Relaxed structures from a DFT study of interstitial H in amorphous Al-Sn-Zn oxide (Al:Sn:Zn = 1:2:4)

They can include metastable forms and reference structures, such as a clean host or a free molecule. Learned potentials proposed many of the starting structures, and made any amorphous part.

A periodic cell (Al10HO95Sn20Zn40, charge -1), relaxed in HSE06:
166
Lattice="12.6538 0 0 0 12.6538 0 0 0 12.6538" pbc="T T T"
Sn 9.342 4.58 0.027
Zn 0.019 12.215 0.157
Sn 3.589 6.09 0.274
Sn 3.475 12.144 0.281
Al 12.401 9.27 0.446
O 8.156 11.978 0.479
Zn 11.816 6.322 0.624
O 3.33 1.415 0.742
O 6.253 9.158 0.809
O 1.423 3.412 1.036
Zn 6.349 1.211 1.09
O 11.068 4.503 1.149
Sn 8.193 7.832 1.123
O 3.595 7.966 1.239
O 5.28 12.279 1.195
Sn 9.482 0.646 1.321
O 5.487 2.959 1.345
O 5.343 5.983 1.298
Sn 12.207 2.833 1.437
O 9.213 9.617 1.392
O 2.767 10.729 1.445
O 2.054 5.886 1.481
O 12.519 10.689 1.527
Zn 6.643 10.946 1.511
O 12.26 7.946 1.564
O 0.087 0.844 1.673
Al 6.245 4.492 1.759
O 8.077 4.491 1.758
O 10.486 2.12 2.282
Sn 5.283 7.979 2.306
Zn 3.718 2.298 2.437
O 7.895 1.27 2.493
Al 1.618 4.505 2.563
H 10.32 6.226 2.668
O 10.224 12.039 2.724
Zn 8.976 3.124 2.881
Zn 2.28 7.23 2.924
O 9.644 6.839 2.978
O 7.081 7.628 2.993
Sn 12.265 12.109 3.058
O 0.213 3.541 3.208
Zn 12.463 9.026 3.162
O 4.935 9.78 3.211
Zn 9.251 10.376 3.183
O 3.154 3.949 3.26
Sn 3.042 10.548 3.38
O 7.239 11.15 3.445
O 6.105 4.704 3.54
Zn 7.809 5.828 3.546
O 1.698 11.995 3.649
O 1.806 8.998 3.728
O 4.103 7.201 3.845
O 1.236 5.793 3.893
Zn 4.36 5.316 4.203
Sn 7.625 0.302 4.324
O 3.356 1.493 4.329
O 11.928 10.593 4.364
O 8.543 3.915 4.56
O 12.053 7.788 4.603
O 6.246 1.665 4.658
Zn 12.451 2.546 4.69
Al 5.864 10.481 4.673
O 12.421 0.535 4.782
O 9.299 9.306 4.768
Sn 10.051 7.461 4.911
Zn 6.621 3.515 5.017
Al -0.001 6.152 5.032
O 4.1 11.254 4.978
O 10.978 5.564 5.139
Zn 2.809 3.258 5.178
Sn 1.896 0.539 5.332
O 8.273 6.535 5.321
O 9.249 0.412 5.357
Zn 4.849 0.659 5.51
Zn 1.236 8.592 5.603
O 6.128 8.986 5.613
O 6.481 11.9 5.697
O 11.009 2.875 5.795
Zn 4.266 7.924 5.751
O 3.701 4.683 5.919
O 1.283 2.352 6.072
Sn 9.683 4.339 6.116
Al 6.964 7.451 6.052
O 5.515 6.533 6.333
Sn 12.125 11.28 6.251
Al 10.141 1.467 6.386
O 1.401 11.71 6.508
O 0.6 6.581 6.64
O 2.891 8.94 6.609
Zn 9.153 9.747 6.641
O 6.352 3.795 6.875
O 10.164 7.824 6.904
O 0.127 9.477 6.934
Zn 3.369 10.952 6.895
O 3.547 0.615 6.958
O 9.035 2.591 7.207
O 11.45 0.62 7.314
O 10.497 10.977 7.375
Sn 4.877 4.976 7.533
O 7.636 7.754 7.635
Zn 6.709 11.877 7.634
Zn 11.922 7.833 7.671
Zn 0.144 2.13 7.841
O 9.593 5.298 7.799
O 7.88 10.366 7.943
O 5.077 10.667 7.896
Zn 7.202 2.502 8
Zn 1.652 5.859 8.027
Zn 6.332 9.107 8.146
Zn 1.675 9.206 8.241
Al 9.143 6.995 8.28
O 3.48 6.23 8.354
O 3.969 3.349 8.493
O 6.766 0.783 8.742
Sn 3.289 1.53 8.823
O 11.818 3.475 8.79
O 1.39 1.055 8.888
Zn 9.82 3.4 9.021
Sn 10.695 12.24 9.006
O 2.554 10.683 9.071
O 0.493 8.039 9.252
O 5.771 5.509 9.373
O 10.178 8.258 9.372
Zn 8.774 9.723 9.49
O 10.11 1.329 9.647
O 7.846 3.491 9.554
O 1.394 4.797 9.612
O 12.275 11.246 9.65
O 4.324 0.143 9.85
O 8.409 6.424 9.829
Zn 4.502 6.988 9.838
Sn 4.416 10.686 9.796
O 5.332 8.79 9.909
Zn 1.358 12.033 9.934
Zn 3.161 4.246 10.126
Al 7.322 5.11 10.093
Zn 11.87 9.352 10.117
Al 6.066 0.326 10.281
O 9.499 11.31 10.286
Sn 12.352 4.228 10.566
O 6.252 11.264 10.584
O 3.048 2.331 10.759
Zn 1.209 7.236 10.927
O 10.344 4.072 10.954
Zn 9.446 7.488 11.062
Zn 7.657 2.645 11.288
O 3.172 7.191 11.305
Zn 10.632 1.745 11.399
O 8.321 9.213 11.377
Zn 6.376 9.48 11.537
O 6.153 1.499 11.605
O 0.005 5.893 11.601
O 3.858 10.591 11.715
O 4.063 4.562 11.812
O 7.494 4.628 11.829
O 12.411 2.537 11.853
O 11.111 9.551 11.934
O 1.67 12.512 11.866
O 1.036 8.966 11.974
Zn 1.756 2.038 12.2
Zn 4.513 2.683 12.151
Sn 9.49 10.704 12.248
O 10.724 12.516 12.507
O 9.097 2.276 12.608
O 9.936 6.506 12.597
Zn 2.822 9.186 12.598
